Simulation summary

## cubic TaIr₃(110) deposited on orthorhombic Gd₃NbO₇(100), fit 2
r²SCAN+rVV10 results
shortest distance across the interface: 1.86 angstrom
interface dipole Δ: 2.10 eV